DFT results

| Formula | Symmetry | Case | Functional | Remark | Result | measured |
|---|---|---|---|---|---|---|
| Au2InAsSe4 | No. 82 | on the lattice of Au2GaAsSe4 | mBJ | - | hole mass (harmonic mean over directions) 3.107 m_e | - |
| wurtzite ZnO | P63mc | -2.4% biaxial strain in the (10-10) plane | GGA-PBEsol | - | hole mass (harmonic mean over directions) 0.422 m_e; energy relative to the unstrained cell 8.512 meV/atom; mean in-plane stress, positive in tension -4.192 GPa | unstrained ZnO (wurtzite, P63mc): hole mass = 0.59 m_e |
| InAl5As3P3 | No. 156 | -2.25% uniaxial strain along [11-20] | r²SCAN | - | hole mass (harmonic mean over directions) 0.315 m_e; energy relative to the unstrained cell 4.396 meV/atom; uniaxial stress, positive in tension -2.801 GPa | - |
| Mg2TiO4 | Imma | -2.4% biaxial strain in the (010) plane, other dimensions held | GGA-PBEsol | doubtful | hole mass (harmonic mean over directions) 2.004 m_e | - |
| CSe2 | No. 60 | - | r²SCAN+D3(BJ) | doubtful | hole mass (harmonic mean over directions) 0.800 m_e | - |
| C14H8N2Se3 | No. 29 | at 4 GPa | MS0 | - | hole mass (harmonic mean over directions) 2.573 m_e | - |
| SrTiO3 | No. 87 | +2% biaxial strain in the (001) plane, other dimensions held | GGA-PBEsol | - | hole mass (harmonic mean over directions) 2.222 m_e; energy relative to the unstrained cell 3.884 meV/atom; mean in-plane stress, positive in tension 2.216 GPa | - |
| CdHg2ZnTe4 | No. 115 | - | r²SCAN | - | hole mass (harmonic mean over directions) 0.083 m_e; shear modulus (Hill average) 15.79 GPa; Young's modulus (Hill average) 42.15 GPa; elastic constant C11 67.80 GPa; elastic constant C12 23.05 GPa | - |
| Hf2N2BrI | No. 25 | - | rev-vdW-DF2 | doubtful | hole mass (harmonic mean over directions) 0.412 m_e | - |
| Li2NiBr5 | No. 8 | +1.6% biaxial strain in the (010) plane, other dimensions held | GGA-PBEsol | doubtful: the gap is so narrow that the bands may be inverted | hole mass (harmonic mean over directions) 0.303 m_e | - |
| As2S5 | No. 12 | - | optB88-vdW | - | hole mass (harmonic mean over directions) 0.703 m_e | - |
| CaLa2ZrO6 | No. 148 | - | LMBJ | - | hole mass (harmonic mean over directions) 2.124 m_e | - |
| BaBiSe2F | P4/nmm | - | AM05 | doubtful | hole mass (harmonic mean over directions) 1.671 m_e | - |
| BeZnSiGeAs4 | P1 | - | GGA-PBEsol | - | hole mass (harmonic mean over directions) 0.173 m_e; energy relative to the I-4 order -2.465 meV/atom | - |
| hexagonal delafossite YCuO2 | - | - | LDA | doubtful | hole mass (harmonic mean over directions) 1.586 m_e | - |
| Sr2SiGeH12 | No. 166 | +2.4% biaxial strain in the (0001) plane, other dimensions held | GGA-PBEsol | doubtful | hole mass (harmonic mean over directions) 0.573 m_e | - |